formula & space group & system & method & remark & isotropic ¹¹⁵In hyperfine coupling a [MHz] & axial ¹¹⁵In hyperfine coupling b (A∥ = a + 2b) [MHz] \\
\hline
bixbyite In2O3 & Ia-3 & Zn on In's site next to interstitial H, charge +1, spin 1/2, on the In site with 6 O at a mean 2.19 Å, about C1 symmetry, nucleus: In with 6 O at 2.15 to 2.26 Å, 2.26 Å from the atom with the most spin & HSE06 & the isotropic part lacks core polarization & -58.9 & -1.92 \\
InGaZnO4 & P2/m & N on O's site next to Zn on Ga's site, Ga and Zn ordered in rows, charge +1, spin 1/2, on the O site with 2 Ga and 2 Zn at a mean 1.99 Å, about Cs symmetry, nucleus: In with 5 O at 2.10 to 2.17 Å, 4.1 Å from the atom with the most spin, mean of 2 alike & PBEsol on HSE06 geometries & this charge is never the stable one; the isotropic part lacks core polarization & -4.48 & 0.85 \\